DFT results

Task: estimate the DFT (PBEsol) result for InAl5As3Bi3 in P3m1.
Answer: average volume per atom 28.1 Å³ per atom

Task: estimate the hybrid DFT (HSE06) result for LiIrBiAsO6 in R3.
Answer: elastic stiffness coefficient c44 33.19 GPa, maximum zone-centre vibrational frequency of the computational cell 690.5 cm^-1, ν_VRH 0.292, longitudinal sound velocity vl (polycrystalline) 4.636 km s⁻¹, shear sound speed (polycrystalline) 2.513 km s⁻¹ and Debye temperature from elastic constants 362.1 K